With PBE0-D3(BJ), we obtain for gaseous Hf(MeCp)F3 a r_min(Hf–C), centre to ligand of 2.484 angstrom, a maximum centre–ligand Hf–C bond distance of 2.524 angstrom, a Hf-F internuclear separation (center-ligand) of 1.906 angstrom, a q_IAO of the central Hf of 1.80 e and a QTAIM atomic charge q(Hf) at the central atom of 2.65 e.
Calculations on gaseous HfEtCl⁺ (doublet, rearranged, cation of: chloro(ethyl)hafnium) with ωB97X-D3(BJ) yield a shortest Hf–C distance of 2.104 angstrom and a distance between Hf and Cl of 2.262 angstrom.
With PBE0-D3(BJ), we obtain for gaseous HfCpCl3 a shortest Hf-C coordination bond length, central Hf to ligand C of 2.472 angstrom, a longest Hf–C coordination bond length at the Hf centre of 2.481 angstrom, a Hf-L bond length (L = Cl donor atom, central Hf) of 2.337 angstrom, a q_IAO(Hf) of the central atom of 1.23 e and a partial atomic charge of the central Hf by Bader partitioning of 2.35 e.
With PBE0-D3(BJ), we obtain for gaseous Hf(MeCp)(OMe)3 a r_min(Hf–C), centre to ligand of 2.510 angstrom, a maximum centre–ligand Hf–C bond distance of 2.534 angstrom, a Hf-O internuclear separation (center-ligand) of 1.926 angstrom, a q_IAO of the central Hf of 1.49 e and a QTAIM atomic charge q(Hf) at the central atom of 2.56 e.
With PBE0-D3(BJ), we obtain for gaseous [HfMe4]2 a r_min(Hf–C), centre to ligand of 2.204 angstrom, a maximum centre–ligand Hf–C bond distance of 2.426 angstrom, a q_IAO of the central Hf of 1.42 e, a QTAIM atomic charge q(Hf) at the central atom of 2.30 e and an interatomic distance between the two central atoms of 3.172 angstrom.
Calculations on gaseous HfCp2Me (name: bis(cyclopentadienyl)(methyl)hafnium) with ωB97X-D3(BJ) yield a shortest center-to-ligand Hf-C distance of 2.267 angstrom, a longest Hf(center)–C(ligand) distance of 2.516 angstrom, a C–Hf–Cp(centroid) angle of 111 deg and an angle subtended at Hf by the centres of the cyclopentadienyl rings of 138 deg.
With ωB97X-D3(BJ), we obtain for gaseous Hf(EtCp)(NMe2)⁻ (doublet, anion of: (dimethylamido)(ethylcyclopentadienyl)hafnium) a shortest center-to-ligand Hf-C distance of 2.469 angstrom, a longest Hf(center)–C(ligand) distance of 2.619 angstrom, a distance between Hf and N of 2.093 angstrom and a EtCp-Hf-N angle of 173 degrees.
With PBE0-D3(BJ), we obtain for gaseous HfCp2(OH)2 a r_min(Hf–C), centre to ligand of 2.516 angstrom, a maximum centre–ligand Hf–C bond distance of 2.543 angstrom, a Hf-O internuclear separation (center-ligand) of 1.981 angstrom, a q_IAO of the central Hf of 1.46 e and a QTAIM atomic charge q(Hf) at the central atom of 2.42 e.
Calculations on gaseous HfCp(OH)⁺ (doublet, cation of: (cyclopentadienyl)(hydroxo)hafnium) with ωB97X-D3(BJ) yield a shortest center-to-ligand Hf-C distance of 2.380 angstrom, a longest Hf(center)–C(ligand) distance of 2.489 angstrom, a distance between Hf and O of 1.876 angstrom and an angle subtended at Hf by the cyclopentadienyl ring centre and the O atom of 128 deg.
With ωB97X-D3(BJ), we obtain for gaseous HfCpCl (name: chloro(cyclopentadienyl)hafnium) (remark: a ground state's spin is unsure) a shortest center-to-ligand Hf-C distance of 2.486 angstrom, a longest Hf(center)–C(ligand) distance of 2.517 angstrom, a distance between Hf and Cl of 2.343 angstrom and a Cl–Hf–Cp(centroid) angle of 179 deg.
With PBE0-D3(BJ), we obtain for gaseous Hf(CH3)2Cp2 a shortest Hf-C coordination bond length, central Hf to ligand C of 2.248 angstrom, a longest Hf–C coordination bond length at the Hf centre of 2.53 angstrom, a q_IAO(Hf) of the central atom of 1.31 e and a partial atomic charge of the central Hf by Bader partitioning of 2.19 e.
Calculations on gaseous Hf(MeCp)(OtBu)3 with PBE0-D3(BJ) yield a r_min(Hf–C), centre to ligand of 2.524 angstrom, a maximum centre–ligand Hf–C bond distance of 2.556 angstrom, a r_min(Hf–O), centre to ligand of 1.917 angstrom, a maximum centre–ligand Hf–O bond distance of 1.934 angstrom, a q_IAO of the central Hf of 1.47 e and a QTAIM atomic charge q(Hf) at the central atom of 2.56 e.
With ωB97X-D3(BJ), we obtain for gaseous Hf(MeCp)2(OMe) (name: methoxobis(methylcyclopentadienyl)hafnium) a shortest center-to-ligand Hf-C distance of 2.462 angstrom, a longest Hf(center)–C(ligand) distance of 2.514 angstrom, a distance between Hf and O of 1.959 angstrom, a MeCp-Hf-MeCp angle of 136 degrees and a MeCp-Hf-O angle of 112 degrees.